Computed values

## hexagonal GaPtMn
r2SCAN, by a search for non-collinear orders results
net magnetisation with non-collinear spins allowed: 3.65 μB per formula unit

## TiAuAl (P63/mmc)
r2SCAN, by a search for non-collinear orders results
net magnetisation with non-collinear spins allowed: 0.00 μB per formula unit

## Fe17O18 (P-1)
r2SCAN+U, by a search for non-collinear orders results
net magnetisation with non-collinear spins allowed: 0.00 μB per formula unit

## Fe7O8 (P-1)
r2SCAN+U, by a search for non-collinear orders results
net magnetisation with non-collinear spins allowed: 0.00 μB per formula unit

## MnNiSi2 (P21)
r2SCAN, by a search for non-collinear orders results
net magnetisation with non-collinear spins allowed: 0.00 μB per formula unit

## mullite-type Fe4Bi2O9
r2SCAN+U, by a search for non-collinear orders results
net magnetisation with non-collinear spins allowed: 0.00 μB per formula unit

## magnesium molybdenum oxide MgMo2O4 (Fd-3m, no. 227)
r2SCAN+U, by a search for non-collinear orders results
net magnetisation with non-collinear spins allowed: 0.00 μB per formula unit

## hexagonal Mn3Ge
r2SCAN, by a search for non-collinear orders results
net magnetisation with non-collinear spins allowed: 0.00 μB per formula unit

## yttrium manganese iron oxide Y2MnFeO6 (P21/c, no. 14)
r2SCAN+U, by a search for non-collinear orders results
net magnetisation with non-collinear spins allowed: 0.00 μB per formula unit

## olivine-type MnCaGeO4
r2SCAN+U, by a search for non-collinear orders results
net magnetisation with non-collinear spins allowed: 0.00 μB per formula unit